| compound | symmetry | system | functional | remark | result |
|---|---|---|---|---|---|
| Ga2Cu2SO3 | Cm | - | DFT-PBEsol | without LO-TO splitting | top optical phonon 606 cm⁻¹ |
| AgPt2Ta | I4/mmm | constrained to the HfPt2Ag lattice | DFT-HSE06 | without LO-TO splitting | top optical phonon 172 cm⁻¹ |
| RuY2Si | Amm2 | - | DFT-PBEsol | - | bulk modulus 91 GPa |
| RhBiI6 | C2 | uniaxially strained by -2.25% along [100], zero transverse strain | HSE06+D3(BJ) | without LO-TO splitting | top optical phonon 217 cm⁻¹ |
| CuLuO2 | P6_3/mmc | - | DFT-r2SCAN | - | volume 14.5 Å³ per atom |
| ScRb2Cl5 | P4/mmm | - | SCAN+rVV10 | doubtful | mean electron mass 2.53 electron masses |
| Al2LaB2 | P-3m1 | - | rMS-RPBEl | - | volume 16.6 Å³ per atom |
| MoN2 | Fd-3m | - | rSCAN | - | energy of formation -0.15 eV per atom |